Crystal  Space group  Case  Theory  Remark  Result
PtAgCu2  I-4m2  -  DFT-PBEsol  -  elastic constant C13 159.4 GPa; elastic constant C33 227.2 GPa; elastic constant C44 63.33 GPa; ħω_p (directional average) 6.563 eV; bare in-plane plasma frequency ωp,ab 6.552 eV; Drude plasma frequency for light polarized along c 6.586 eV
B2NP  P-4m2  -  DFT-PBE  -  cell volume per atom 9 Å³/atom
TiTaRe2  P4mm  -  DFT-r2SCAN  without LO-TO splitting  maximum zone-center phonon frequency (no LO-TO splitting) 309 cm⁻¹
NaTaN2  R-3m  -2.4% biaxial strain in the (11-20) plane  DFT-PBEsol  -  bulk modulus 170 GPa